Simulation summary

crystal & method & density of states within about 0.2 eV of the Fermi level [states/eV per atom] & energy relative to the P4/nmm structure [meV/atom] \\
\hline
δ-WC & rSCAN & 0.133 & -450.1 \\